Formula & Symmetry & System & Method & Remark & Isotropic ⁸⁹Y hyperfine coupling a [MHz] & Axial ⁸⁹Y hyperfine coupling b (A∥ = a + 2b) [MHz] \\
\hline
A-type La2O3 & - & Ge_La–Y_La complex, charge 0, spin 1/2, about Cs symmetry, nucleus: Y with 7 O at 2.24 to 2.55 Å, part of the defect, 3.41 Å from the atom with the most spin & r2SCAN on HSE06 geometries & this charge is never the stable one; the isotropic part lacks core polarization & -2.12 & -0.11 \\
cubic Y2O3 & Ia-3 & N_O–v_Y complex, charge 0, spin 1, on the Y site with 6 O at a mean 2.28 Å, about C1 symmetry, nucleus: Y with 5 O at 2.18 to 2.31 Å and 1 N at 2.75 Å, 2.75 Å from the atom with the most spin & DD-PBE0 on HSE06 geometries & the isotropic part lacks core polarization & -4.88 & -1.05 \\
corundum (Al2O3) & - & La_Al–Y_Al complex, charge +2, spin 1, about C1 symmetry, nucleus: Y with 9 O at 2.03 to 2.83 Å, part of the defect, 6.12 Å from the atom with the most spin & PBEsol on HSE06 geometries & the isotropic part lacks core polarization & 0.66 & -0.30 \\
m-ZrO2 & - & F_O–Y_Zr complex, charge -1, spin 1/2, on the O site with 3 Zr at a mean 2.09 Å, about C1 symmetry, nucleus: Y with 6 O at 2.16 to 2.34 Å and 1 F at 2.24 Å, part of the defect, 4.24 Å from the atom with the most spin & PBEsol on HSE06 geometries & hardly checked against measurements for such a metal; the isotropic part lacks core polarization & 0.07 & 0.03 \\
m-HfO2 & - & Y_Hf–Y_Hf complex, charge -1, spin 1/2, about C1 symmetry, nucleus: Y with 7 O at 2.17 to 2.31 Å, part of the defect, 2.26 Å from the atom with the most spin & r2SCAN on HSE06 geometries & a lower, rearranged state exists; the isotropic part lacks core polarization & 3.92 & -0.24 \\